Simulation summary

BaSrNi2Rh4In8 (P2/m) was studied in DFT (PBEsol), where its average DOS within approximately ±0.4 eV of the Fermi level equals 0.548 states/eV per atom, its GH equals 28.15 GPa, its isotropic Young's modulus in the Voigt–Reuss–Hill (VRH) scheme equals 74.70 GPa, its νH equals 0.327, its aggregate compressional wave velocity VP equals 3.653 km/s and its transverse acoustic velocity vT in polycrystalline form equals 1.852 km/s.

Mg2In4AlZnSn4 (I222) was studied in DFT (PBEsol) (remark: doubtful), where its average DOS within approximately ±0.4 eV of the Fermi level equals 0.370 states/eV per atom.

Within r2SCAN meta-GGA, PbSi5C3Ge3 (P3m1) is found to have an average DOS within approximately ±0.4 eV of the Fermi level of 0.185 states/eV per atom.

Nb3VSe10 (Pm) ((001) plane strained biaxially by +2%, remaining dimensions unchanged) was studied in rev-vdW-DF2, where its average DOS within approximately ±0.4 eV of the Fermi level equals 0.292 states/eV per atom, its strain energy per atom equals 6.769 meV per atom and its mean in-plane normal stress in the tension-positive convention equals 2.037 GPa.

WNbO4 (I41md) was studied in DFT (PBEsol), where its average DOS within approximately ±0.4 eV of the Fermi level equals 0.332 states/eV per atom.

Mn3Zn11 (Immm) ((001) plane strained biaxially by -3%, remaining dimensions unchanged) was studied in r2SCAN meta-GGA, where its average DOS within approximately ±0.4 eV of the Fermi level equals 0.344 states/eV per atom, its near-EF spin polarization equals -38.47 % and its maximum spin magnetic moment on a single atom equals 3.774 Bohr magnetons.

Within r²SCAN+SOC, SrCaIrAuIn4 (P1) (+2% (001) biaxial strain) is found to have an average DOS within approximately ±0.4 eV of the Fermi level of 0.451 states/eV per atom.

Within DFT (PBEsol), MnFeNi6 (P4/mmm) ([110]–[001] shear strain: +1.2%) is found to have an average DOS within approximately ±0.4 eV of the Fermi level of 0.926 states/eV per atom, a near-EF spin polarization of -16.15 %, a maximum spin magnetic moment on a single atom of 3.182 Bohr magnetons, a strain energy per atom of 0.731 meV per atom and a shear stress of 1.806 GPa.

NbCo2 (P63/mmc) was studied in r2SCAN meta-GGA, where its average DOS within approximately ±0.4 eV of the Fermi level equals 1.138 states/eV per atom, its near-EF spin polarization equals -20.16 % and its maximum spin magnetic moment on a single atom equals 1.811 Bohr magnetons.

Within r2SCAN meta-GGA, MnRuSi (Cm) (remark: doubtful) is found to have an average DOS within approximately ±0.4 eV of the Fermi level of 0.444 states/eV per atom and a maximum spin magnetic moment on a single atom of 3.006 Bohr magnetons.

Within HISS, Sn4SSe6Te (P3m1) (+3% uniaxial strain along [11-20]) is found to have an average DOS within approximately ±0.4 eV of the Fermi level of 0.079 states/eV per atom.

Ca2LuAu7P3 (I-4m2) was studied in r2SCAN meta-GGA, where its average DOS within approximately ±0.4 eV of the Fermi level equals 0.350 states/eV per atom.

Within DFT (PBEsol), Nb3VO8 (Pmmm) (-2.4% uniaxial strain along [100], other dimensions held) is found to have an average DOS within approximately ±0.4 eV of the Fermi level of 0.470 states/eV per atom, a near-EF spin polarization of 37.85 % and a maximum spin magnetic moment on a single atom of 1.514 Bohr magnetons.

Pt2S2SeTe (P2_1/m) (under 1 GPa) was studied in DFT-LDA, where its average DOS within approximately ±0.4 eV of the Fermi level equals 0.275 states/eV per atom.

Within DFT (PBEsol), Mg2ZnAl (P1) is found to have an average DOS within approximately ±0.4 eV of the Fermi level of 0.343 states/eV per atom and an energy relative to the ordered Amm2 structure of -2.650 meV per atom.

Within HISS, Ta2CrGe3C6 (P3m1) is found to have an average DOS within approximately ±0.4 eV of the Fermi level of 0.142 states/eV per atom, a near-EF spin polarization of 22.41 % and a maximum spin magnetic moment on a single atom of 2.570 Bohr magnetons.

NdRh6Ge4 (P-6m2) (under 16 GPa) was studied in DFT (PBEsol), where its average DOS within approximately ±0.4 eV of the Fermi level equals 0.377 states/eV per atom.

Pd6CoPtNi4 (Amm2) was studied in HSE06 hybrid DFT, where its average DOS within approximately ±0.4 eV of the Fermi level equals 0.395 states/eV per atom, its near-EF spin polarization equals -44.91 % and its maximum spin magnetic moment on a single atom equals 2.444 Bohr magnetons.

Hf3C2Sb (P6_3/mmc) was studied in WC, where its average DOS within approximately ±0.4 eV of the Fermi level equals 0.342 states/eV per atom.

Within HSE06 hybrid DFT, NpB12 (Fm-3m) is found to have an average DOS within approximately ±0.4 eV of the Fermi level of 0.096 states/eV per atom, a near-EF spin polarization of -9.23 % and a maximum spin magnetic moment on a single atom of 2.953 Bohr magnetons.

Ti2NbMoS8 (Pmm2) was studied in r²SCAN+rVV10, where its average DOS within approximately ±0.4 eV of the Fermi level equals 0.375 states/eV per atom.

Ga6PSb5 (Pmmm) was studied in SCAN+rVV10, where its average DOS within approximately ±0.4 eV of the Fermi level equals 0.457 states/eV per atom.

TiN (F-43m) was studied in r2SCAN meta-GGA, where its average DOS within approximately ±0.4 eV of the Fermi level equals 0.407 states/eV per atom and its energy per atom referenced to the WC-type structure equals -32.47 meV per atom.

SrCaMgSi7 (P-4m2) (on the lattice of SrCaMgGa7) was studied in r2SCAN meta-GGA (remark: doubtful), where its average DOS within approximately ±0.4 eV of the Fermi level equals 0.363 states/eV per atom.

Within MS-B86bl, Ta4CoNi (Cccm) is found to have an average DOS within approximately ±0.4 eV of the Fermi level of 0.889 states/eV per atom.

Within BLYP, IrPtRh4Ni2Al8 (Imm2) ([001] axis strained uniaxially by -4.5%) is found to have an average DOS within approximately ±0.4 eV of the Fermi level of 0.363 states/eV per atom.

InBi2S4 (Pbam) was studied in DFT (PBEsol), where its average DOS within approximately ±0.4 eV of the Fermi level equals 0.392 states/eV per atom.

Within DFT (PBEsol), CsTl2OCl (P4/mbm) is found to have an average DOS within approximately ±0.4 eV of the Fermi level of 0.121 states/eV per atom.

HfTi2Si3 (C2) was studied in SCAN, where its average DOS within approximately ±0.4 eV of the Fermi level equals 0.394 states/eV per atom.

Within r2SCAN meta-GGA, WRu6Ti5 (Cmmm) is found to have an average DOS within approximately ±0.4 eV of the Fermi level of 0.675 states/eV per atom.

Within DFT (PBEsol), NbW2Mo8 (C2/m) (-1.2% (001) biaxial strain) is found to have an average DOS within approximately ±0.4 eV of the Fermi level of 0.557 states/eV per atom, a strain energy per atom of 6.591 meV per atom and a mean in-plane normal stress in the tension-positive convention of -5.350 GPa.

Within WC, CrSn2O6 (P42/mnm) (-2.4% uniaxial strain along [110]) is found to have an average DOS within approximately ±0.4 eV of the Fermi level of 0.241 states/eV per atom, a near-EF spin polarization of 99.98 % and a maximum spin magnetic moment on a single atom of 1.923 Bohr magnetons.